| Crystal | expt. | Functional | Remark | Result |
|---|---|---|---|---|
| Fm-3m ScAs(100) on F-43m GaP(100) | - | r²SCAN+rVV10 | this method failed a lab check: work of separation | W_sep 1.40 J/m2 |
| C2/c LaNbO4(110) on Fd-3m Ge(111), fit 2 | - | r²SCAN+rVV10 with HSE06 band edges | - | valence band offset (LaNbO4 relative to Ge) -3.59 eV; conduction band offset (LaNbO4 relative to Ge) 1.00 eV |
| cubic GeTe (110)/Ca2SnO4 (010) interface | - | r²SCAN+rVV10 | - | W_sep 1.05 J/m2; minimum distance across the interface d_min 1.97 Å; interface dipole (ID) 2.97 eV |
| Ga0.375In0.625As–In0.375Ga0.625As0.3125Sb0.6875 heterointerface (substrate: In0.625Al0.375As(001)) | - | HSE06 + SOC | - | conduction band offset (In0.375Ga0.625As0.3125Sb0.6875 relative to Ga0.375In0.625As) 0.499 eV; valence band offset (Ga0.375In0.625As relative to In0.375Ga0.625As0.3125Sb0.6875) -0.641 eV; calculated band gap of Ga0.375In0.625As 0.514 eV; calculated band gap of In0.375Ga0.625As0.3125Sb0.6875 0.371 eV |
| ScPt3 (111)/LiO (0001) interface | - | r²SCAN+rVV10 | this method failed a lab check: work of separation | W_sep 1.78 J/m2 |
| Re (10-11)/CaWO4 (001) interface, lattice match 2 | - | r²SCAN+rVV10 | - | minimum distance across the interface d_min 2.01 Å; interface dipole (ID) 1.10 eV |
| Cu on amorphous ZrO2 | - | r²SCAN | a learned potential made the glass | metal work function after separation from the dielectric 4.33 eV; unrelaxed work of separation 1.18 J/m2 |
| GaSb–Ga0.5Al0.5Sb heterointerface (substrate: GaSb(001)) | - | HSE06 + SOC | - | conduction band offset (Ga0.5Al0.5Sb relative to GaSb) 0.371 eV; valence band offset (GaSb relative to Ga0.5Al0.5Sb) 0.224 eV; calculated band gap of GaSb 0.589 eV; calculated band gap of Ga0.5Al0.5Sb 1.18 eV |
| ZrTe3 (001)/CaPtO3 (010) interface | - | r²SCAN+rVV10 | this method failed a lab check: work of separation | W_sep 0.882 J/m2 |
| K(110) on C-ended WC(0001) (tungsten carbide structure) | - | r²SCAN+rVV10 | - | W_sep 1.77 J/m2; interfacial work of adhesion (bounded above by 2γ of the metal) 0.265 J/m2; Young's contact angle 0 deg; vertical distance across the interface 2.18 Å |
| monolayer PdSe2 stacked on monolayer InSe | - | r²SCAN+rVV10 | - | binding energy between the layers 13.0 meV/Å²; d_interlayer 3.32 Å; interfacial dipole shift 0.0416 eV |
| L1₀-ordered AgAu | Ag0.5Au0.5 (alloy, Fm-3m): formation enthalpy = -0.95 kcal/mol (solid solution) | r²SCAN | - | E_form -0.08 eV/atom |